Calculated properties

Formula & Method & Remark & Activation energy relative to the separately adsorbed reactants [eV] \\
\hline
reaction Ru(EtCp)2* + O* → Ru(EtCp)* + cyclo[C(CH2CH3)(O)CHCHCHCH]* on Ru(10-15) & RPBE//rev-vdW-DF2 & a much lower path may exist; only an estimate, as no saddle converged & 1.27 \\
reaction of adsorbed CuCl with adsorbed H to give adsorbed Cu and adsorbed HCl on the (111) surface of copper & rev-vdW-DF2 & this method missed its lab check; only an estimate, as no saddle converged & 1.18 \\